First-principles data

clean Mo(110), reaction Hf(NMe2)4 → C8H23HfN4* + H* (by C-H scission; Hf(NMe2)4 = tetrakis(dimethylamido)hafnium) at a full inhibitor layer of pyridine (bound by pyridine → C5H4N* + ½ H2; 4.6 per nm²), 1.54 nm² cell by optB88-vdW//r2SCAN+rVV10 (remark: not checked against measurements) -> ΔETS (vs. separated reactants) 1.38 eV, activation energy from the adsorbed state 2.26 eV, inhibitor-induced shift in transition-state energy (inhibited minus uninhibited surface, each at its best site) 4.16 eV
amorphous HfO₂ film surface with an areal OH density of 6.7/nm², reaction O-H* + MoO2Cl2 → O-MoO2Cl* + HCl at a full inhibitor layer of ethanol (bound by EtOH + OH* → C2H5O* + H2O; 5.9 per nm²), 1.19 nm² cell by r2SCAN+rVV10 (remark: not checked against measurements; a surface atom is drawn up, over an unknown barrier; from a constrained structure, not a true saddle; one patch of a glass that a learned potential made; the true top may be higher) -> ΔETS (vs. separated reactants) 0.47 eV, activation energy from the adsorbed state 1.01 eV, inhibitor-induced shift in transition-state energy (inhibited minus uninhibited surface, each at its best site) 1.58 eV
amorphous Al₂O₃ film surface with an areal OH density of 7.2/nm², reaction [C2H2N3]H* + MoCl5 → [C2H2N3]MoCl4* + HCl at a full inhibitor layer of 1,2,4-triazole (bound by triazole + OH* → C2H2N3* + H2O; 2.7 per nm²), less one molecule per cell,, 1.11 nm² cell by r2SCAN+rVV10 (remark: not checked against measurements; an unconfirmed saddle; one patch of a glass that a learned potential made; the slab has a lower form) -> ΔETS (vs. separated reactants) 1.33 eV, activation energy from the adsorbed state 3.08 eV
clean Ru(0001), reaction [C2H3O2]* + RuCp2 → C5H5* + [C2H3O2]Ru(C5H5)* (RuCp2 = bis(cyclopentadienyl)ruthenium) at a full inhibitor layer of acetic acid (bound by AcOH → C2H3O2* + ½ H2; 7.6 per nm²), 1.57 nm² cell by r2SCAN+rVV10 (remark: not checked against measurements; from a constrained structure, not a true saddle) -> ΔETS (vs. separated reactants) 5.70 eV, activation energy from the adsorbed state 6.08 eV
amorphous SiO₂ film surface with an areal OH density of 4.1/nm², reaction O-H* + Ru(tmm)(CO)3 → O-Ru(CO)3(tmm·H)* (Ru(tmm)(CO)3 = tricarbonyl(trimethylenemethane)ruthenium) at a full inhibitor layer of trimethoxy(phenyl)silane (bound by SiPh(OMe)3 + H* → SiC8H11O2* + CH4O; 2.1 per nm²), less one molecule per cell,, 1.45 nm² cell by optB88-vdW//r2SCAN+rVV10 (remark: not checked against measurements; from a constrained structure, not a true saddle; one patch of a glass that a learned potential made; the reference layer relaxed to a lower form; the slab has a lower form) -> ΔETS (vs. separated reactants) 0.60 eV, activation energy from the adsorbed state 1.59 eV, inhibitor-induced shift in transition-state energy (inhibited minus uninhibited surface, each at its best site) 0.70 eV
bare W(110), reaction Hf(MeCp)2Me(OMe) → C14H19HfO* + H* (by C-H scission; Hf(MeCp)2Me(OMe) = methoxo(methyl)bis(methylcyclopentadienyl)hafnium) at a full inhibitor layer of butanal (bound by butanal → C4H7O* + ½ H2; 4.0 per nm²), less one molecule per cell,, 1.48 nm² cell by optB88-vdW//r2SCAN+rVV10 (remark: not checked against measurements) -> ΔETS (vs. separated reactants) 0.09 eV, activation energy from the adsorbed state 1.40 eV, inhibitor-induced shift in transition-state energy (inhibited minus uninhibited surface, each at its best site) 2.32 eV, reaction energy with the products still adsorbed, referenced to the separated reactants -0.51 eV
(100) ScF₃ at the fivefold site, ligand transfer F* + BCl3 → Cl* + BFCl2, which hands Cl to a top Sc atom (originally bonded to 5 F), 1.62 nm² cell by ωB97M-V//r2SCAN+rVV10 (remark: r2SCAN+rVV10 missed its lab check on barriers; a higher saddle may lie on the way; a lower path may exist; the saddle covers only a later part of the step) -> apparent activation barrier relative to the separated reactants -1.04 eV
boron-doped amorphous silica (4 B per 15 Si, Si₃₀B₈O₇₂ supercell), reaction B-O + HF → B-F + H-O of one molecule with one B-O bond, mean over 3 typical bonds by r2SCAN+rVV10 (remark: barely checked against measurements; the glass is a bond-switching model; probably about 0.2 eV too low, to judge by coupled cluster on molecules; at some sites the attacked bond doesn't fully break) -> ETS (vs. free gas + empty glass) 0.63 eV, barrier height from the molecule's lowest-energy configuration adjacent to the bond 1.08 eV
amorphous Si₃N₄ surface with 4.3 NH₂ nm⁻² and 4.3 NH nm⁻², reaction Ru(tmm)(CO)3 → Ru(tmm)(CO)2* + CO (Ru(tmm)(CO)3 = tricarbonyl(trimethylenemethane)ruthenium) at a full inhibitor layer of acetic acid (bound by AcOH + NH2* → C2H3O2* + NH3; 4.3 per nm²), less one molecule per cell,, 1.16 nm² cell by HSE06-D3(BJ)//r2SCAN+rVV10 (remark: not checked against measurements; its edge-sharing tetrahedra may be unusually reactive; one patch of a glass that a learned potential made; the slab has a lower form) -> ΔETS (vs. separated reactants) 1.12 eV, activation energy from the adsorbed state 1.78 eV, inhibitor-induced shift in transition-state energy (inhibited minus uninhibited surface, each at its best site) 0.28 eV, reaction energy with the products still adsorbed, referenced to the separated reactants 0.58 eV, ΔE, separated reactants → separated products 0.76 eV
non-crystalline Al₂SiO₅, reaction Si-O + HF → Si-F + H-O of one molecule with one Si-O bond, at one 1.63 Å bond picked as typical, with the attacked Si bonded to 4 O, and the leaving O to 2 Si at an angle of 170° to the bond by r2SCAN on r2SCAN+rVV10 geometries (remark: barely checked against measurements; a learned potential made the glass; other bonds change too; probably about 0.2 eV too low, to judge by coupled cluster on molecules; the search is unsure in glasses with a metal; the highest of 2 saddles) -> ETS (vs. free gas + empty glass) 1.04 eV
clean Ir(111), reaction MoO2Cl2 → MoO2Cl* + Cl*, 1.02 nm² cell by optB88-vdW//r2SCAN+rVV10 (remark: r2SCAN+rVV10 missed its lab check on barriers; a higher saddle may lie on the way) -> ΔETS (vs. separated reactants) -1.81 eV, highest energy barrier from a minimum lying on the path itself 0.04 eV
bare TiN(100) slab, reaction Hf(NMe2)4 → C8H23HfN4* + H* (by C-H scission, on the surface's metal atoms; Hf(NMe2)4 = tetrakis(dimethylamido)hafnium) at a full inhibitor layer of butanethiol (bound by BuSH → C4H9S* + ½ H2; 5.6 per nm²), less one molecule per cell,, 1.78 nm² cell by rev-vdW-DF2//r2SCAN+rVV10 (remark: not checked against measurements; from a constrained structure, not a true saddle; the reference layer relaxed to a lower form) -> ΔETS (vs. separated reactants) 3.04 eV, inhibitor-induced shift in transition-state energy (inhibited minus uninhibited surface, each at its best site) 4.54 eV
bare Cu(111), reaction [C2H3O2]* + Ru(EtCp)2 → EtCp* + [C2H3O2]Ru(EtCp)* (Ru(EtCp)2 = bis(ethylcyclopentadienyl)ruthenium) at a full inhibitor layer of acetic acid (bound by AcOH → C2H3O2* + ½ H2; 6.7 per nm²), 1.48 nm² cell by optB88-vdW//r2SCAN+rVV10 (remark: not checked against measurements; a surface atom is drawn up, over an unknown barrier; from a constrained structure, not a true saddle) -> ΔETS (vs. separated reactants) 3.62 eV, activation energy from the adsorbed state 4.28 eV
amorphous TiO₂ film surface with an areal OH density of 4.1/nm², reaction O-H* + HfCl4 → O-HfCl3* + HCl at a full inhibitor layer of 3-hexyne (bound by hexyne + H* → C6H11*; 2.7 per nm²), 1.46 nm² cell by HSE06-D3(BJ)//r2SCAN+rVV10 (remark: not checked against measurements; a higher saddle may lie on the way; an unconfirmed saddle; one patch of a glass that a learned potential made) -> ΔETS (vs. separated reactants) -1.22 eV, activation energy from the adsorbed state 0.89 eV, inhibitor-induced shift in transition-state energy (inhibited minus uninhibited surface, each at its best site) 0.45 eV
hydroxylated monoclinic ZrO₂(1̄11) with 4.5 bridging OH nm⁻², reaction Ru(tmm)(CO)3 → Ru(tmm)(CO)2* + CO (Ru(tmm)(CO)3 = tricarbonyl(trimethylenemethane)ruthenium) at a full inhibitor layer of aniline (bound by aniline + OH* → C6H6N* + H2O; 2.3 per nm²), 1.33 nm² cell by ωB97M-V//r2SCAN+rVV10 (remark: not checked against measurements) -> ΔETS (vs. separated reactants) 1.27 eV, activation energy from the adsorbed state 2.20 eV, inhibitor-induced shift in transition-state energy (inhibited minus uninhibited surface, each at its best site) 0.59 eV, reaction energy with the products still adsorbed, referenced to the separated reactants 0.64 eV
PSG with a 1:8 P:Si atomic ratio (modeled as Si₃₂P₄O₇₄), reaction P-O + HCl → P-Cl + H-O of one molecule with one P-O bond, lowest found in a search over such bonds by r2SCAN on r2SCAN+rVV10 geometries (remark: barely checked against measurements; the glass is a bond-switching model; probably about 0.2 eV too low, to judge by coupled cluster on molecules; a higher saddle may lie on the way) -> ETS (vs. free gas + empty glass) 1.52 eV
model ruthenium native oxide, disordered RuO₂ on Ru(0001), OH density 3.8 per nm², reaction O-H* + MoOF4 → O-MoOF3* + HF, 1.57 nm² cell by rev-vdW-DF2//r2SCAN+rVV10 (remark: r2SCAN+rVV10 missed its lab check on barriers; its electronic state is in doubt; one patch of a glass that a learned potential made) -> ΔETS (vs. separated reactants) -0.76 eV